Computed values

r2SCAN+rVV10 gives an unsupported (100) thin film of I41/amd anatase TiO2 with a thickness of 8 metal-atom layers (2×1 cell, with 2 × (O replaced by 2 Cl) on each face per 72 Å² cell) (remark: the same calculation in HSE06 missed its lab check; the k-mesh can miss a band edge) an ionisation energy (from the bulk band edge, mean of both faces) of 8.80 eV.

one-shot HSE06 on r2SCAN+rVV10 orbitals and geometries gives a freestanding (101)-oriented ZrO2 thin film 8 cation layers thick, cut from the ferroelectric orthorhombic Pca2_1 phase (polar axis c, with 3 × (O replaced by NH) on each face per 37 Å² cell) (remark: this method missed its lab check; it may have no barrier to the lower form; sensitive to the arrangement of H; only metastable; the k-mesh can miss a band edge) an ionisation energy (from the bulk band edge, polarization's positive face) of 5.85 eV and an ionisation energy (from the bulk band edge, polarization's negative face) of 7.39 eV.

one-shot HSE06 on r2SCAN+rVV10 orbitals and geometries predicts that the 6-cation-layer rutile (P42/mnm) GeO2(101) slab in vacuum (2×1 cell, with 2 NH3 taken up on each face per 46 Å² cell) (remark: not checked against measurements; sensitive to the arrangement of H; the k-mesh can miss a band edge) has an ionisation energy (mean of both faces) of 6.72 eV, an electron affinity (mean of both faces) of 3.04 eV and a calculated band gap (counting any surface states) of 3.69 eV.

one-shot HSE06 on r2SCAN+rVV10 orbitals and geometries gives a freestanding Hf0.5Zr0.5O2 membrane with (100) faces and 6 cation layers, derived from the centrosymmetric Pbcn polymorph (indexed on a 4.9 × 5.7 × 5.2 Å cell, Hf and Zr in alternate planes, with 1 HF taken up on each face per 30 Å² cell) (remark: not checked against measurements; sensitive to the arrangement of H; the k-mesh can miss a band edge) an ionisation energy (mean of both faces) of 8.88 eV, an electron affinity (mean of both faces) of 2.69 eV and a calculated band gap (counting any surface states) of 6.19 eV.